DFT results

Crystal; Space group; Theory; Result
Li3NbO4; P2/c; r²SCAN; "V_ox vs. Li 3.50 V; theoretical Li capacity of the first oxidation plateau 302 mAh/g; first-step Li uptake capacity 60 mAh/g"
LiMgVO4; Cmcm; r2SCAN+U; "V_ox vs. Li 3.91 V; onset voltage of reduction relative to lithium 2.43 V; theoretical Li capacity of the first oxidation plateau 183 mAh/g; first-step Li uptake capacity 147 mAh/g"
orthorhombic LiVO(PO4); Pnma, orthorhombic; r2SCAN+U; "V_ox vs. Li 3.89 V; onset voltage of reduction relative to lithium 2.90 V; theoretical Li capacity of the first oxidation plateau 159 mAh/g; first-step Li uptake capacity 127 mAh/g"